Computed values

C on O's site next to W on Hf's site in monoclinic HfO2 in P21/c was studied in PBE0 (remark: the host may rearrange around C_O–W_Hf(+8); C_O–W_Hf(+8) may not be converged; C_O–W_Hf can rearrange into a lower defect; the host may rearrange around C_O(+6); C_O(+6) may not be converged), where its binding energy (positive if they attract) (C_O(+6) + W_Hf(+2) → C_O–W_Hf(+8)) equals -2.55 eV.
Within DFT (r2SCAN), the La–Y complex (La_Zr–Y_Zr) in monoclinic zirconia in P2_1/c is found to have a binding energy (positive if they attract) (La_Zr(-1) + Y_Zr(-1) → La_Zr–Y_Zr(-2)) of -0.12 eV.
Within DFT (r2SCAN), the Sr–H complex (Sr_Hf–H_i) in HZO in Pc (ordered alloy) (remark: the host may rearrange around Sr_Hf–H_i(+2); the host may rearrange around Sr_Hf(+1)) is found to have a binding energy (positive if they attract) (Sr_Hf(+1) + H_i(+1) → Sr_Hf–H_i(+2)) of 0.26 eV.